Computed values

At the r2SCAN meta-GGA level, orthorhombic Nd₂Ni₂Al (space group Immm, No. 71) shows a neodymium 5d occupation number per atom of 2.3, an occupied Nd 5d band center relative to the Fermi level of -2.06 eV, a nickel 3d occupation number per atom of 8.9, an occupied Ni 3d band center relative to the Fermi level of -1.85 eV, an aluminum 3p occupation number per atom of 2.3 and an occupied Al 3p band center relative to the Fermi level of -2.29 eV.